- InS [Pnnm, orthorhombic]: AMSET without the carriers' screening of phonons (r2SCAN's bands fitted to HSE06's, with spin-orbit coupling) hole mobility at 900 K (AMSET) 7 cm2/V·s, peak thermoelectric power factor (PF) for holes calculated with AMSET at 900 K 6.3 μW/(cm K²), p-type Seebeck coefficient S (10¹⁹ cm⁻³, 900 K, AMSET) 433 μV/K, peak p-type ZT at 900 K with an assumed lattice thermal conductivity 0.46, hole drift mobility along the second-best axis at T = 900 K from AMSET 7 cm2/V·s, 1/τ_POP (holes, pure crystal, 900 K) 289.6 per ps
- Li2HfTiRhIrGeSi [R3m, rhombohedral], temperature: 900, bands: hse06, carriers: holes, doping: 19: AMSET without the carriers' screening of phonons (r2SCAN's bands fitted to HSE06's, with spin-orbit coupling) hole mobility at 900 K (AMSET) 7 cm2/V·s, hole drift mobility along the second-best axis at T = 900 K from AMSET 7 cm2/V·s, polar optical phonon (POP) fraction of intrinsic hole scattering at 900 K 92 %, 1/τ_POP (holes, pure crystal, 900 K) 155.4 per ps, μ_h (p = 10¹⁹ cm⁻³, 900 K, AMSET) 7 cm2/V·s, electrical conductivity σ computed with AMSET for 10¹⁹ cm⁻³ hole doping at 900 K 11 S/cm
- TlCuZrSe3 [Cmcm, orthorhombic], temperature: 900, bands: hse06, carriers: holes, doping: 19: AMSET without the carriers' screening of phonons (r2SCAN's bands fitted to HSE06's, with spin-orbit coupling) hole mobility at 900 K (AMSET) 6 cm2/V·s, hole drift mobility along the second-best axis at T = 900 K from AMSET 6 cm2/V·s, polar optical phonon (POP) fraction of intrinsic hole scattering at 900 K 98 %, 1/τ_POP (holes, pure crystal, 900 K) 428.2 per ps, μ_h (p = 10¹⁹ cm⁻³, 900 K, AMSET) 6 cm2/V·s, electrical conductivity σ computed with AMSET for 10¹⁹ cm⁻³ hole doping at 900 K 10 S/cm
- KBaSb [F-43m], temperature: 900, bands: hse06, carriers: holes, doping: 19: AMSET without the carriers' screening of phonons (r2SCAN's bands fitted to HSE06's, with spin-orbit coupling) hole mobility at 900 K (AMSET) 0.0 cm2/V·s, hole drift mobility along the second-best axis at T = 900 K from AMSET 0.0 cm2/V·s, polar optical phonon (POP) fraction of intrinsic hole scattering at 900 K 90 %, 1/τ_POP (holes, pure crystal, 900 K) 835.6 per ps, μ_h (p = 10¹⁹ cm⁻³, 900 K, AMSET) 0.0 cm2/V·s, electrical conductivity σ computed with AMSET for 10¹⁹ cm⁻³ hole doping at 900 K 1 S/cm
- Ag2MgGeTe4 [Pmn21, orthorhombic], temperature: 900, bands: hse06, carriers: holes, doping: 19: AMSET without the carriers' screening of phonons (r2SCAN's bands fitted to HSE06's, with spin-orbit coupling) hole mobility at 900 K (AMSET) 22 cm2/V·s, hole drift mobility along the second-best axis at T = 900 K from AMSET 14 cm2/V·s, polar optical phonon (POP) fraction of intrinsic hole scattering at 900 K 90 %, 1/τ_POP (holes, pure crystal, 900 K) 107.3 per ps, μ_h (p = 10¹⁹ cm⁻³, 900 K, AMSET) 18 cm2/V·s, electrical conductivity σ computed with AMSET for 10¹⁹ cm⁻³ hole doping at 900 K 29 S/cm
- Cs4NbInP4 [I222], temperature: 900, bands: hse06, carriers: holes, doping: 19: AMSET without the carriers' screening of phonons (r2SCAN's bands fitted to HSE06's, with spin-orbit coupling) hole mobility at 900 K (AMSET) 1 cm2/V·s, hole drift mobility along the second-best axis at T = 900 K from AMSET 1 cm2/V·s, polar optical phonon (POP) fraction of intrinsic hole scattering at 900 K 95 %, 1/τ_POP (holes, pure crystal, 900 K) 898.7 per ps, μ_h (p = 10¹⁹ cm⁻³, 900 K, AMSET) 1 cm2/V·s, electrical conductivity σ computed with AMSET for 10¹⁹ cm⁻³ hole doping at 900 K 2 S/cm
- ThIrSb [F-43m, cubic], temperature: 900, bands: hse06, carriers: holes, doping: 19: AMSET without the carriers' screening of phonons (r2SCAN's bands fitted to HSE06's, with spin-orbit coupling) hole mobility at 900 K (AMSET) 28 cm2/V·s, hole drift mobility along the second-best axis at T = 900 K from AMSET 28 cm2/V·s, polar optical phonon (POP) fraction of intrinsic hole scattering at 900 K 87 %, 1/τ_POP (holes, pure crystal, 900 K) 79.8 per ps, μ_h (p = 10¹⁹ cm⁻³, 900 K, AMSET) 26 cm2/V·s, electrical conductivity σ computed with AMSET for 10¹⁹ cm⁻³ hole doping at 900 K 41 S/cm
- Ca3Al2As4 [C2/c]: AMSET without the carriers' screening of phonons (r2SCAN's bands fitted to HSE06's, with spin-orbit coupling) hole mobility at 900 K (AMSET) 15 cm2/V·s, peak thermoelectric power factor (PF) for holes calculated with AMSET at 900 K 4.2 μW/(cm K²), p-type Seebeck coefficient S (10¹⁹ cm⁻³, 900 K, AMSET) 322 μV/K, peak p-type ZT at 900 K with an assumed lattice thermal conductivity 0.31, hole drift mobility along the second-best axis at T = 900 K from AMSET 10 cm2/V·s, 1/τ_POP (holes, pure crystal, 900 K) 251.2 per ps
- LiZr3Co3SnBi2 [P3m1, trigonal], temperature: 900, bands: hse06, carriers: holes, doping: 19: AMSET without the carriers' screening of phonons (r2SCAN's bands fitted to HSE06's, with spin-orbit coupling) hole mobility at 900 K (AMSET) 8 cm2/V·s, hole drift mobility along the second-best axis at T = 900 K from AMSET 11 cm2/V·s, polar optical phonon (POP) fraction of intrinsic hole scattering at 900 K 92 %, 1/τ_POP (holes, pure crystal, 900 K) 129.2 per ps, μ_h (p = 10¹⁹ cm⁻³, 900 K, AMSET) 7 cm2/V·s, electrical conductivity σ computed with AMSET for 10¹⁹ cm⁻³ hole doping at 900 K 12 S/cm
- stannite Ag2ZnGeS4, temperature: 900, bands: hse06, carriers: holes, doping: 19: AMSET without the carriers' screening of phonons (r2SCAN's bands fitted to HSE06's, with spin-orbit coupling) hole mobility at 900 K (AMSET) 3 cm2/V·s, hole drift mobility along the second-best axis at T = 900 K from AMSET 3 cm2/V·s, polar optical phonon (POP) fraction of intrinsic hole scattering at 900 K 89 %, 1/τ_POP (holes, pure crystal, 900 K) 314.8 per ps, μ_h (p = 10¹⁹ cm⁻³, 900 K, AMSET) 3 cm2/V·s, electrical conductivity σ computed with AMSET for 10¹⁹ cm⁻³ hole doping at 900 K 5 S/cm
- BiRh3S6 [P-31c, trigonal], temperature: 900, bands: hse06, carriers: holes, doping: 19: AMSET without the carriers' screening of phonons (r2SCAN's bands fitted to HSE06's, with spin-orbit coupling) hole mobility at 900 K (AMSET) 4 cm2/V·s, hole drift mobility along the second-best axis at T = 900 K from AMSET 4 cm2/V·s, polar optical phonon (POP) fraction of intrinsic hole scattering at 900 K 98 %, 1/τ_POP (holes, pure crystal, 900 K) 217.2 per ps, μ_h (p = 10¹⁹ cm⁻³, 900 K, AMSET) 4 cm2/V·s, electrical conductivity σ computed with AMSET for 10¹⁹ cm⁻³ hole doping at 900 K 8 S/cm
- KMgSb [P4/nmm, tetragonal]: AMSET without the carriers' screening of phonons (r2SCAN's bands fitted to HSE06's, with spin-orbit coupling) hole mobility at 900 K (AMSET) 5 cm2/V·s, peak thermoelectric power factor (PF) for holes calculated with AMSET at 900 K 6.5 μW/(cm K²), p-type Seebeck coefficient S (10¹⁹ cm⁻³, 900 K, AMSET) 447 μV/K, peak p-type ZT at 900 K with an assumed lattice thermal conductivity 0.42, hole drift mobility along the second-best axis at T = 900 K from AMSET 8 cm2/V·s, 1/τ_POP (holes, pure crystal, 900 K) 358.3 per ps
- La3Au3Bi2Sb2 [I213, cubic], temperature: 900, bands: hse06, carriers: holes, doping: 19: AMSET without the carriers' screening of phonons (r2SCAN's bands fitted to HSE06's, with spin-orbit coupling) hole mobility at 900 K (AMSET) 28 cm2/V·s, hole drift mobility along the second-best axis at T = 900 K from AMSET 28 cm2/V·s, polar optical phonon (POP) fraction of intrinsic hole scattering at 900 K 96 %, 1/τ_POP (holes, pure crystal, 900 K) 44.7 per ps, μ_h (p = 10¹⁹ cm⁻³, 900 K, AMSET) 25 cm2/V·s, electrical conductivity σ computed with AMSET for 10¹⁹ cm⁻³ hole doping at 900 K 72 S/cm